Simulation summary

Hf₃RhZn₂ [P4/mmm] by DFT-r2SCAN → calculated Eg (with SOC) 0.00 eV
CsNiUTe3 [Cmcm] by r2SCAN+rVV10 → calculated Eg (with SOC) 0.00 eV
Ta3V2Ru [P4/mmm] by DFT-r2SCAN → calculated Eg (with SOC) 0.00 eV
Ba4AuZn [P4/mmm] by r2SCAN+rVV10 → calculated Eg (with SOC) 0.00 eV
MnNi₄Pt [F4̄3m] by DFT-r2SCAN → calculated Eg (with SOC) 0.00 eV
ScTe₂ [Cmcm] by DFT-HSE06 → calculated Eg (with SOC) 0.00 eV
Mg5Sn2 [Ibam] by DFT-r2SCAN → calculated Eg (with SOC) 0.00 eV
Y₂Pt₄CuAs₃ [P4̄m2] by DFT-r2SCAN → calculated Eg (with SOC) 0.00 eV
MgPd2Sb2 [Pmmn] by DFT-r2SCAN → calculated Eg (with SOC) 0.00 eV
Mo₃NiPtN [P2₁3] by DFT-r2SCAN → calculated Eg (with SOC) 0.00 eV
Pt₅As₂ [C2/c] by DFT-r2SCAN → calculated Eg (with SOC) 0.00 eV
Sr₃W₂N₆ [I4/mmm] by DFT-HSE06 → calculated Eg (with SOC) 0.00 eV
PaRh₃H [Pm3̄m] by DFT-r2SCAN → calculated Eg (with SOC) 0.00 eV
Ti6RuSb2 [P-62m] by DFT-r2SCAN → calculated Eg (with SOC) 0.00 eV
KTl2Sb [Cmcm] by DFT-HSE06 → calculated Eg (with SOC) 0.00 eV
YPt8Sb2 [C2/m] by DFT-r2SCAN → calculated Eg (with SOC) 0.00 eV
WMoB2 [I41md] by DFT-r2SCAN → calculated Eg (with SOC) 0.00 eV
La₅Rh₂Pt₂ [Cmce] by DFT-r2SCAN → calculated Eg (with SOC) 0.00 eV
Nb₂MoTe₆ [C2/m] by DFT-HSE06 → calculated Eg (with SOC) 0.00 eV
Sn₂GeSe₃ [Immm] by r2SCAN+rVV10 → calculated Eg (with SOC) 0.06 eV
Na₂SrBiF₈ [Pmmm] by DFT-r2SCAN → calculated Eg (with SOC) 0.00 eV
Y₃Zr₃TaN₈ [R3̄m] by DFT-HSE06 → calculated Eg (with SOC) 0.00 eV
La₃HfN₄ [Cmmm] by DFT-r2SCAN → calculated Eg (with SOC) 0.00 eV
CrRh₄Ir [Cmmm] by DFT-r2SCAN → calculated Eg (with SOC) 0.00 eV
CaIr₂Al₃ [Cmcm] by DFT-r2SCAN → calculated Eg (with SOC) 0.00 eV
SbAsP2 [R3m] by r2SCAN+rVV10 → calculated Eg (with SOC) 0.00 eV
Y₂Pt₃Al₄Ge [P4̄m2] by DFT-r2SCAN → calculated Eg (with SOC) 0.00 eV
HfPdZn [Cmcm] by DFT-r2SCAN → calculated Eg (with SOC) 0.00 eV
Ni4AuGa [C2/m] by DFT-r2SCAN → calculated Eg (with SOC) 0.00 eV
Pt₁₂InSb₃ [Fmm2] by DFT-r2SCAN → calculated Eg (with SOC) 0.00 eV
CuNiIO6 [P42nm] by DFT-r2SCAN → calculated Eg (with SOC) 0.00 eV
Au3GeP7 [P21/m] by DFT-HSE06 → calculated Eg (with SOC) 0.00 eV